Calculations on CaB2PtO6 in R-3 (+1.5% biaxial strain in the (10-10) plane) with PW91 (remark: doubtful) yield a conduction-band effective mass of 2.78 m_e.

With LDA, we obtain for CuNaO in I4/mmm (ε$_{biax}$ = +2% in the (001) plane) a conduction-band effective mass of 0.58 m_e.

Calculations on a sheet of GeTe with PBEsol (remark: without LO-TO splitting) yield a highest optical phonon frequency at Γ of 194 cm^-1.

With PET-OMat-S (machine-learned potential), we obtain for ZrHfSi$_{3}$ in Cc ((001) biaxial strain, ε$_{∥}$ = -3.6%, ε$_{⊥}$ = 0) a strain energy of 41.33 meV atom⁻¹ and an average in-plane stress (tensile positive) of -12.16 GPa.